Relaxed structures from a DFT study of the reaction SiH2I2* → SiHI2* + H* on Si-terminated TaSi2(10-12) precovered with 7.9 Br per nm²

They can include metastable forms and reference structures, such as a clean host or a free molecule. Learned potentials proposed many of the starting structures, and made any amorphous part.

A slab (Br12Si60Ta27), relaxed in rev-vdW-DF2 with the first 45 atoms held:
99
Lattice="14.3049 0 0 -4.6427 10.6756 0 0 0 27.5" pbc="T T F"
Si 10.787 1.638 6
Si 6.519 2.264 6.038
Si -0.298 5.197 6
Si 9.74 5.822 6.038
Si 2.923 8.755 6
Si -1.344 9.381 6.038
Si 13.721 0.529 6.488
Si 2.636 4.087 6.488
Si 5.857 7.646 6.488
Ta 8.317 0.564 6.88
Si 4.068 1.101 6.86
Ta 11.538 4.123 6.88
Si 7.289 4.66 6.86
Ta 0.454 7.681 6.88
Si 10.509 8.218 6.86
Ta 0.257 3.004 7.31
Ta 3.478 6.563 7.31
Ta 6.698 10.121 7.31
Ta 1.67 0.107 7.74
Ta 4.891 3.665 7.74
Ta 8.112 7.224 7.74
Si 9.069 3.049 7.759
Si -2.015 6.607 7.759
Si 1.205 10.166 7.759
Si 12.182 1.921 8.132
Si 1.098 5.48 8.132
Si 4.319 9.038 8.132
Si 6.761 2.045 8.581
Si 2.493 2.671 8.62
Si 9.981 5.604 8.581
Si 5.714 6.229 8.62
Si -1.103 9.162 8.581
Si 8.935 9.788 8.62
Si 9.695 0.936 9.069
Si -1.389 4.494 9.069
Si 1.831 8.053 9.069
Si 0.042 1.508 9.442
Si 3.263 5.067 9.442
Si 6.483 8.625 9.442
Ta 4.291 0.971 9.461
Ta 7.512 4.53 9.461
Ta 10.733 8.088 9.461
Ta 10.536 3.411 9.891
Ta -0.548 6.97 9.891
Ta 2.672 10.528 9.891
Ta 0.865 4.044 10.241
Ta 11.952 0.521 10.306
Si 5.038 3.46 10.306
Si 8.278 7.009 10.323
Ta 4.087 7.621 10.316
Si -2.797 10.569 10.351
Si 8.186 2.324 10.68
Si 11.387 5.874 10.694
Si 0.294 9.431 10.691
Si 2.778 2.49 11.131
Si 4.912 10.226 11.149
Si 5.88 5.982 11.204
Si 9.121 9.565 11.215
Si 12.78 3.061 11.31
Si 1.669 6.625 11.276
Si 5.696 1.354 11.64
Si 8.903 4.898 11.73
Si -2.172 8.477 11.748
Ta 3.492 4.921 11.976
Ta 6.703 8.561 11.968
Ta 0.374 1.421 12.065
Si 10.419 1.963 12.124
Si 2.432 9.025 12.091
Si -0.817 5.538 12.151
Ta 6.546 3.784 12.391
Ta 9.775 7.335 12.421
Ta 3.295 0.306 12.501
Ta 7.927 0.844 12.796
Si 1.08 4.323 12.789
Ta 11.136 4.462 12.866
Si 4.403 7.944 12.898
Ta 0.066 8.014 12.888
Si 11.949 0.34 12.975
Si 7.378 6.353 13.066
Si 4.305 2.719 13.179
Si -3.736 9.836 13.205
Si 8.828 3.098 13.487
Si 0.952 10.371 13.455
Si -2.286 6.756 13.774
Si 5.212 10.055 13.841
Si 2.057 2.474 13.888
Si 13.5 1.448 14.348
Br 3.667 6.259 14.32
Br 9.137 8.482 14.794
Br -1.423 3.652 14.883
Br 6.615 5.052 14.897
Br -2.064 10.094 15.018
Br 6.733 0.584 15.29
Br 9.76 4.141 15.317
Br 0.803 7.67 15.27
Br 5.505 9.478 16.038
Br 2.106 2.971 16.104
Br -2.371 6.744 16.094
Br 13.532 0.719 16.478
